Calculated properties

TiV2O6 [Amm2] by HSE06, on the structure from r2SCAN+U => electronic permittivity 6.79
IrSiTe [P2₁/c, no. 14] by HSEsol => electronic permittivity 14.77, lowest optical vibration at Γ 96 cm⁻¹, highest vibration at Γ, with the longitudinal shift 494 cm⁻¹
RbTiO(NO₃)₃ [P2₁, no. 4] by r²SCAN => electronic permittivity 2.65
Ca₄CrTiV₂O₁₂ [P1̄, no. 2] by HSE06, on the structure from r2SCAN+U => electronic permittivity 5.67
Ti3Sn7O20 [Cmmm] by r²SCAN => electronic permittivity 4.80, lowest optical vibration at Γ 76 cm⁻¹, highest vibration at Γ, with the longitudinal shift 773 cm⁻¹
BeZnP4 [P41] by r2SCANh => electronic permittivity 8.26, lowest optical vibration at Γ 71 cm⁻¹, highest vibration at Γ, with the longitudinal shift 594 cm⁻¹
Si(BO₃)F [R3, no. 146] by r²SCAN => electronic permittivity 1.92, lowest optical vibration at Γ 65 cm⁻¹, highest vibration at Γ, with the longitudinal shift 1479 cm⁻¹
KMg₄(PO₄)₃ [Pnnm, no. 58] by r²SCAN => electronic permittivity 2.44, lowest optical vibration 67 cm⁻¹, highest vibration at Γ, with the longitudinal shift 1211 cm⁻¹, polar coupling factor 1/ε∞ − 1/ε0 0.253
Cs₂Sc(HPO₃)₂F [P3̄m1, no. 164] by r²SCAN => electronic permittivity 2.57, lowest optical vibration at Γ -87 cm⁻¹, highest vibration at Γ, with the longitudinal shift 2346 cm⁻¹
NaBa₄Ga₂B₈O₁₈Br₃ [P4₂nm, no. 102] by r²SCAN => electronic permittivity 2.96, lowest optical vibration at Γ 9 cm⁻¹, highest vibration at Γ, with the longitudinal shift 1431 cm⁻¹, mean frequency of the polar vibrations 130 cm⁻¹
Cd₂GaNbO₆ [P2₁/c, no. 14] by r2SCANh => electronic permittivity 4.86, lowest optical vibration at Γ 82 cm⁻¹, highest vibration at Γ, with the longitudinal shift 800 cm⁻¹
NaLiMgAlBTe₅ [C222₁, no. 20] by B3LYP => electronic permittivity 5.54, lowest optical vibration at Γ 35 cm⁻¹, highest vibration at Γ, with the longitudinal shift 509 cm⁻¹
Li2I3 [C2/m] by r²SCAN => electronic permittivity 4.49
MgGa(CN2)2(OH) [Cc] by r2SCANh => electronic permittivity 3.38, lowest optical vibration at Γ 62 cm⁻¹, highest vibration at Γ, with the longitudinal shift 3781 cm⁻¹
GaTaO₄ [Cmmm, no. 65] by r²SCAN => electronic permittivity 4.68, lowest optical vibration at Γ 89 cm⁻¹, highest vibration at Γ, with the longitudinal shift 838 cm⁻¹, lowest polar vibration 89 cm⁻¹, static birefringence 4.06
Sr2CrVO6 [Fm-3m] by HSE06, on the structure from r2SCAN+U => electronic permittivity 6.15
CsHgScTeSe₂ [Cmcm, no. 63] by HSEsol => electronic permittivity 6.35, lowest optical vibration at Γ 20 cm⁻¹, highest vibration at Γ, with the longitudinal shift 256 cm⁻¹
CaCoTi₂O₆ [P4₂/nmc, no. 137] by PBEsol+U, on the structure from r2SCAN+U => electronic permittivity 7.04
Ac₂O₃ [P3̄m1, no. 164] by r²SCAN => electronic permittivity 4.19, lowest optical vibration at Γ 80 cm⁻¹, highest vibration at Γ, with the longitudinal shift 520 cm⁻¹
Bi3S4Cl [R3m] by r²SCAN => electronic permittivity 8.64, lowest optical vibration at Γ 13 cm⁻¹, highest vibration at Γ, with the longitudinal shift 267 cm⁻¹, mean frequency of the polar vibrations 83 cm⁻¹
GaSiAs [P212121] by r2SCANh => electronic permittivity 17.33, lowest optical vibration at Γ 64 cm⁻¹, highest vibration at Γ, with the longitudinal shift 403 cm⁻¹
LiBi₃S₅ [P1̄, no. 2] by r²SCAN => electronic permittivity 10.55
KMg₃AlSi₃O₁₀(OH)₂ [P1, no. 1] by r²SCAN => electronic permittivity 2.47, lowest optical vibration at Γ 78 cm⁻¹, highest vibration at Γ, with the longitudinal shift 3888 cm⁻¹, mean frequency of the polar vibrations 163 cm⁻¹
HgZnSi₂As₃P [Pc, no. 7] by r2SCANh => electronic permittivity 10.94, lowest optical vibration at Γ 40 cm⁻¹, highest vibration at Γ, with the longitudinal shift 495 cm⁻¹